formula & system & theory & remark & reaction energy per molecule relative to the uncoated surface and gas-phase molecules (negative = favorable) [eV] & area-normalized reaction energy with respect to the uncoated substrate and the vapor (negative values favorable) [eV/nm²] & Φ$_{bare}$ [eV] \\
\hline
clean Cu(111) single-crystal surface & ordered monolayer of the carboxylic acid C13H26O2 (R-COOH → RCOO* + ½ H2, R = dodecyl), grafting density 5.21 molecules/nm², 2 per simulation cell & rev-vdW-DF2 & not checked against measurements & -1.55 & -8.0 & 5.07 \\